First-principles data

Calculations on Au5Sr [P6/mmm] with DFT-r2SCAN yield a heat of formation of -0.48 eV/atom.

Calculations on PdCo2Ti3Si3 [Amm2] with DFT-r2SCAN yield a heat of formation of -0.76 eV/atom.

With DFT-PBEsol, we obtain for Co8Pt [I4/mmm] a heat of formation of 0.00 eV/atom.

With PET-OMAD-S (machine-learned potential), we obtain for Pb4HgS5 [I4] a heat of formation of -0.44 eV/atom.

With mBEEF, we obtain for NiLuC2 [P4/nmm] (remark: doubtful: it includes the strain energy of another functional's geometry) a heat of formation of -0.30 eV/atom.

With DFT (LDA), we obtain for Pt3CdMgSi [R3m] (remark: doubtful: it includes the strain energy of another functional's geometry) a heat of formation of -0.68 eV/atom.

With PET-OMat-S (machine-learned potential), we obtain for Mn2SnSeS2 [C2/m] (remark: not the ground state) a heat of formation of -0.42 eV/atom.

Calculations on LaSb [P4/mmm] with DFT-HSE06 (remark: doubtful: it includes the strain energy of another functional's geometry) yield a heat of formation of -1.18 eV/atom. When LaSb (NaCl type, Fm-3m) is measured, the formation enthalpy is -70.8 kcal/mol, or -1.54 eV/atom.

Calculations on In2SnSe4 [R3m] (ordered R3m structure with 10% unlike-atom pairs) with PET-MAD-S 1.6 (machine-learned potential) (remark: doubtful: it includes the strain energy of another functional's geometry) yield a heat of formation of -0.57 eV/atom.

Calculations on Sc2Bi2BaO7 [R32] with LAK (remark: doubtful: it includes the strain energy of another functional's geometry) yield a heat of formation of -2.55 eV/atom.

Calculations on AgMnTiS4 [Imma] with DFT-HSE06 (remark: doubtful: it includes the strain energy of another functional's geometry) yield a heat of formation of -0.88 eV/atom.

With SOGGA, we obtain for ZnMnPb2O2SeS [P3m1] (remark: doubtful: it includes the strain energy of another functional's geometry) a heat of formation of -0.80 eV/atom.

With OFR2, we obtain for Ni2C [P4_2/mnm] (remark: doubtful: it includes the strain energy of another functional's geometry) a heat of formation of 0.11 eV/atom.

With MACE-MPA-0 (machine-learned potential), we obtain for Pt3Fe3Nb2 [Pmmm] a heat of formation of -0.37 eV/atom.

Calculations on Al4IrNiCo2 [Pmm2] with DFT-PBEsol yield a heat of formation of -0.68 eV/atom.

Calculations on Al4W [I4/m] with MACE-MPA-0 (machine-learned potential) yield a heat of formation of -0.18 eV/atom.

With DFT-r2SCAN, we obtain for Zn4Zr3Si2 [P-62m] a heat of formation of -0.51 eV/atom.

With rVV10, we obtain for Pd2S3 [R-3m] a heat of formation of -0.27 eV/atom.

With r2SCAN+rVV10, we obtain for AlCuNiRu [P4mm] (remark: doubtful: it includes the strain energy of another functional's geometry) a heat of formation of -0.08 eV/atom.

Calculations on Sr6CTeCl6 [P4/mmm] with DFT-PBEsol yield a heat of formation of -1.75 eV/atom.

With r2SCAN+rVV10, we obtain for C16H8S3 [P212121] a heat of formation of 0.03 eV/atom.

Calculations on Hf2CoSi2 [C2/m] with DFT-PBEsol yield a heat of formation of -0.93 eV/atom.

With DFT-PBEsol, we obtain for W2Si3Ge [Amm2] a heat of formation of -0.32 eV/atom.

Calculations on TaSn2S6 [R-3] with r2SCAN+rVV10 yield a heat of formation of -0.78 eV/atom.